Simulation summary

Compound, Symmetry, System, Theory, Result
wurtzite GaN, P6_3mc, "platinum replacing gallium (Pt_Ga), q = -1, spin state 2S = 2", r2SCAN, distance from Pt to N (the nearest N) 2.07 Å; stretching force constant between Pt and N (the nearest N) 7.4 eV/Å²; distance from Pt to N (the 2nd to 4th nearest N) 2.20 Å; stretching force constant between Pt and N (the 2nd to 4th nearest N) 5.2 eV/Å²
VAl3, I4/mmm, "D0₂₂-type, tensile strain along [110] with all other stress components relaxed", r2SCAN, volume change (at 1% tensile strain) 0.8 %; volume change (at 2.5% tensile strain) 1.9 %; volume change (at 5% tensile strain) 3.8 %; volume change (at 7.5% tensile strain) 5.7 %; volume change (at 10% tensile strain) 7.5 %; volume change (at 12.5% tensile strain) 9.3 %